Calculated properties

| Formula | Space group | Case | Theory | Remark | Result |
|---|---|---|---|---|---|
| zinc-blende BP | F-43m | interstitial Al | r2SCAN with HSE06 band edges | a lower state may be missing; an unsure finite-size correction; a charge may not be stable | trap level E_t − E_v (+2/+1) 1.57 eV; trap depth E_c − E_t (+2/+1) 0.39 eV |
| C | Fd-3m | Al on C's site, in its lowest form at each charge | HSE06 hybrid DFT | - | trap level E_t − E_v (+1/0) 0.05 eV; pressure coefficient of ε(+1/0) − E_V 0 meV/GPa; pressure coefficient of the (+1/0) transition level relative to the conduction band, as depth below the CBM 5 meV/GPa |